GW (G0W0 from r2SCAN) run on RbTaO2(OH)2 (space group Ama2) finished: computed E_g = 5.16 eV